Calculated properties

crystal; space group; method; remark; result
tetragonal AuAsO4; I-4, No. 82; r2SCAN; -; "shear modulus (Hill average) 35.81 GPa; Young's modulus (Hill average) 88.97 GPa; elastic constant C11 188.8 GPa; elastic constant C12 -33.96 GPa; elastic constant C13 43.09 GPa; elastic constant C33 60.69 GPa"
Li2In4Bi2SeS3; C2; PBEsol; -; "shear modulus (Hill average) 13.34 GPa; Young's modulus (Hill average) 35.39 GPa; highest zone-centre vibration of the computed cell 373.4 cm⁻¹; energy of mixing from LiIn2BiSe2 and LiIn2BiS2 in the I-4m2 structure 0.295 meV/atom; Poisson's ratio (Hill average) 0.327; longitudinal speed of sound in a polycrystal 3.099 km/s"
La2Au4Ag3; Fmmm; MACE-MPA-0 (machine-learned potential); -; "shear modulus (Hill average) 15.32 GPa; Young's modulus (Hill average) 42.99 GPa; Poisson's ratio (Hill average) 0.403; longitudinal speed of sound in a polycrystal 2.857 km/s; transverse speed of sound in a polycrystal 1.150 km/s; elastic Debye temperature 138.1 K"
CuAsSe2; Pna21; PET-OMAD-S (machine-learned potential); doubtful: it relaxed to a cell whose proportions differ from the given one's by over 8%; "shear modulus (Hill average) 14.99 GPa; Young's modulus (Hill average) 40.11 GPa; Poisson's ratio (Hill average) 0.338; longitudinal speed of sound in a polycrystal 3.303 km/s; transverse speed of sound in a polycrystal 1.633 km/s; elastic Debye temperature 195.1 K"
monoclinic Mo2Cr3C2; C2/m, No. 12; PET-OMat-S (machine-learned potential); -; "shear modulus (Hill average) 138.2 GPa; Young's modulus (Hill average) 359.0 GPa; Poisson's ratio (Hill average) 0.299; longitudinal speed of sound in a polycrystal 7.580 km/s; transverse speed of sound in a polycrystal 4.058 km/s; elastic Debye temperature 615.9 K"
monoclinic NaCoNi2O6; C2/m, No. 12; SevenNet-l3i5 (machine-learned potential); -; "shear modulus (Hill average) 24.10 GPa; Young's modulus (Hill average) 61.47 GPa; Poisson's ratio (Hill average) 0.275; longitudinal speed of sound in a polycrystal 4.297 km/s; transverse speed of sound in a polycrystal 2.392 km/s; elastic Debye temperature 349.9 K"
orthorhombic TaPt2; Immm, No. 71; PET-MAD-S 1.6 (machine-learned potential); -; "shear modulus (Hill average) 104.8 GPa; Young's modulus (Hill average) 271.1 GPa; Poisson's ratio (Hill average) 0.294; longitudinal speed of sound in a polycrystal 4.239 km/s; transverse speed of sound in a polycrystal 2.290 km/s; elastic Debye temperature 303.1 K"
orthorhombic Rb4Zn2PbSn; Amm2, No. 38; r2SCAN; -; "shear modulus (Hill average) 6.33 GPa; Young's modulus (Hill average) 16.47 GPa; Poisson's ratio (Hill average) 0.300; longitudinal speed of sound in a polycrystal 2.312 km/s; transverse speed of sound in a polycrystal 1.235 km/s; elastic Debye temperature 120.2 K"
triclinic Li6TaNb4VCo6Al6; P1, No. 1; PET-OMat-S (machine-learned potential); -; "shear modulus (Hill average) 64.12 GPa; Young's modulus (Hill average) 163.4 GPa; highest zone-centre vibration of the computed cell 526.8 cm⁻¹; energy of mixing from Li3TaNb2Co3Al3 and Li3Nb2VCo3Al3 in the Cc structure 0.800 meV/atom; Poisson's ratio (Hill average) 0.274; longitudinal speed of sound in a polycrystal 5.867 km/s"
tetragonal BaGaAlSe4; P4/nbm, No. 125; PET-OMAD-S+D3(BJ) (machine-learned potential); -; "shear modulus (Hill average) 17.31 GPa; Young's modulus (Hill average) 44.15 GPa; elastic constant C11 54.53 GPa; elastic constant C12 15.89 GPa; elastic constant C13 19.56 GPa; elastic constant C33 81.75 GPa"
orthorhombic Y2PdPtAs2; Pmc21, No. 26; MACE-MPA-0 (machine-learned potential); -; "shear modulus (Hill average) 38.97 GPa; Young's modulus (Hill average) 104.2 GPa; highest zone-centre vibration of the computed cell 218.2 cm⁻¹; Poisson's ratio (Hill average) 0.337; longitudinal speed of sound in a polycrystal 4.303 km/s; transverse speed of sound in a polycrystal 2.133 km/s"
In4GaP2As3; C2; PET-MAD-S 1.6 (machine-learned potential); -; "shear modulus (Hill average) 30.78 GPa; Young's modulus (Hill average) 79.03 GPa; Poisson's ratio (Hill average) 0.284; Vickers hardness (empirical estimate) 4.648 GPa; longitudinal speed of sound in a polycrystal 4.431 km/s; transverse speed of sound in a polycrystal 2.434 km/s"
SnS2; Fd-3m; r2SCAN; -; "shear modulus (Hill average) 29.84 GPa; Young's modulus (Hill average) 73.39 GPa; elastic constant C11 72.28 GPa; elastic constant C12 31.75 GPa; elastic constant C44 38.67 GPa; Poisson's ratio (Hill average) 0.230"
C16N8H48Br3Cl; P1; PBEsol; -; "shear modulus (Hill average) 5.01 GPa; Young's modulus (Hill average) 12.82 GPa; highest zone-centre vibration of the computed cell 3222 cm⁻¹; energy of mixing from C4N2H12Br and C4N2H12Cl in the P21/c structure 0.180 meV/atom; Poisson's ratio (Hill average) 0.279; longitudinal speed of sound in a polycrystal 3.269 km/s"
Sc2LiAgSe4; Ima2; PET-OMat-S (machine-learned potential); -; "shear modulus (Hill average) 25.96 GPa; Young's modulus (Hill average) 67.27 GPa; highest zone-centre vibration of the computed cell 375.8 cm⁻¹; energy of mixing from ScAgSe2 and ScLiSe2 in the P-421m structure -1.109 meV/atom; Poisson's ratio (Hill average) 0.296; longitudinal speed of sound in a polycrystal 4.236 km/s"
In2Al2Se3Te; Pm; MACE-MPA-0+D3(BJ) (machine-learned potential); -; "shear modulus (Hill average) 13.09 GPa; Young's modulus (Hill average) 32.25 GPa; highest zone-centre vibration of the computed cell 317.7 cm⁻¹; Poisson's ratio (Hill average) 0.232"